{"formula": "monoclinic Sr3CuPtO6", "sg": "C2/c", "xc": "r2SCAN", "largest phonon frequency in the Brillouin zone [1/cm]": 626, "mean phonon frequency [1/cm]": 297, "Debye temperature ΘD based on the mean phonon frequency ⟨ω⟩ [K]": 569, "largest gap in the vibrational density of states (VDOS) [1/cm]": 13, "zero-point vibrational energy (ZPVE) [meV/atom]": 55.2, "isochoric specific heat capacity (298 K) [J/(g K)]": 0.365}